{"formula": "monoclinic K4 Nb2 O7", "sg": "#12", "case": "(20-1) facet", "xc": "r2SCAN meta-GGA", "surface formation energy [J/m2]": 0.26}
{"formula": "tetragonal Bi2 O9 Sr1 Ta2", "sg": "#139", "case": "(100) facet", "xc": "r2SCAN meta-GGA", "surface formation energy [J/m2]": 1.06}
{"formula": "cubic Tc2 Ti1 V1", "sg": "#225", "case": "(311) facet", "xc": "r2SCAN meta-GGA", "surface formation energy [J/m2]": 3.20}
{"formula": "cubic Pb15 Sn1 Te16", "sg": "#229", "case": "(310) facet", "xc": "r2SCAN meta-GGA", "surface formation energy [J/m2]": 0.25}
{"formula": "tetragonal Fe1 Ge1 Mn2 N1", "sg": "#123", "case": "(100) facet", "xc": "r2SCAN meta-GGA", "surface formation energy [J/m2]": 1.21}
{"formula": "Ni2PdSi4", "sg": "R-3m", "case": "(10-14) surface, no spin", "xc": "r2SCAN meta-GGA", "surface formation energy [J/m2]": 1.50}
{"formula": "orthorhombic Cd1 Mg1 S1 Se1", "sg": "#29", "case": "(120) facet", "xc": "r2SCAN meta-GGA", "surface formation energy [J/m2]": 0.45}
{"formula": "rhombohedral As1 Te2 Zr2", "sg": "#166", "case": "(0001) facet", "xc": "r2SCAN+D4", "surface formation energy [J/m2]": 0.14}
{"formula": "half-Heusler TaRhSn", "case": "(210) facet", "xc": "r2SCAN meta-GGA", "surface formation energy [J/m2]": 2.15}
{"formula": "tetragonal Si2 Zr3", "sg": "#127", "case": "(100) facet", "xc": "r2SCAN meta-GGA", "surface formation energy [J/m2]": 2.17}
{"formula": "orthorhombic Co1 Ni2 Ti1", "sg": "#38", "case": "(102) facet", "xc": "r2SCAN meta-GGA", "surface formation energy [J/m2]": 2.61}
{"formula": "tetragonal Ba1 Mg6 Si2", "sg": "#123", "case": "(113) facet", "xc": "r2SCAN meta-GGA", "surface formation energy [J/m2]": 0.71}